Calculated properties

Task: estimate the PBEsol result for Ru$_4$PtNi$_3$ (P4/mmm) (in the Fe$_4$PtNi$_3$ lattice).
Answer: computed bandgap energy 0.0 eV

Q: What does GW (G0W0 from PBE) give for AlPS$_4$ (aluminum thiophosphate) (P$\bar{4}$2c) (+3% equibiaxial strain in (001))?
A: The computed bandgap energy is 4.0 eV.

Task: estimate the PBEsol result for CsKMgSe$_2$ (P$\bar{4}$m2).
Answer: computed bandgap energy 1.5 eV

Q: What does HSE06@PBE give for γ-germanium nitride?
A: The computed bandgap energy is 3.1 eV.

Task: estimate the PBE result for Sc$_2$Ga$_3$BN$_6$ (Cm).
Answer: computed bandgap energy 2.1 eV

Q: What does PBE0@PBE give for Ga$_2$Ge$_4$O$_{11}$ (P$\bar{1}$) (in the In$_2$Ge$_4$O$_{11}$ lattice)?
A: The computed bandgap energy is 4.2 eV.

Task: estimate the TPSS result for MgSn5O6 (Pm).
Answer: computed bandgap energy 0.9 eV

Q: What does PBEsol give for CuIn2 (Fm-3m) (on the lattice of AuIn2)?
A: The computed bandgap energy is 0.0 eV.

Task: estimate the HSE06@PBE result for Ga4TeSe3 (P3m1).
Answer: computed bandgap energy 1.1 eV

Task: estimate the HSE06@PBE result for CdZnGe$_2$O$_6$ (R3) (in the CdZnHf$_2$O$_6$ lattice).
Answer: computed bandgap energy 2.3 eV

Task: estimate the r2SCAN result for zinc-blende cadmium telluride (F$\bar{4}$3m) (under uniaxial strain of +1% in the [001] direction, other dimensions fixed).
Answer: computed bandgap energy 1.1 eV
Experiment gives unstrained CdTe (cubic, F-43m) a band gap of 1.45 eV.

Task: estimate the GW (G0W0 from PBE) result for LaAlO3 (Imma).
Answer: computed bandgap energy 5.3 eV
Experiment gives LaAlO3 (perovskite, R-3c) a band gap of 5.6 eV.